[LAK with a full core hole on r2SCAN geometries] InGaZnO4 in the amorphous state, O atom (neighbours Ga at 1.85 Å (which has 4 O), Zn at 2.11 Å (4 O), Zn at 2.14 Å (4 O), In at 2.17 Å (6 O)), quenched, defect-free, sample ID 2, 1 eV broadening applied, energy calibrant: measured ZnO peak (remark: not checked against measurements; a learned potential made the glass): peak cross-section of the O K-edge absorption (1st of 2 peaks) = 1.24 Mb, peak cross-section of the O K-edge absorption (2nd of 2 peaks) = 0.80 Mb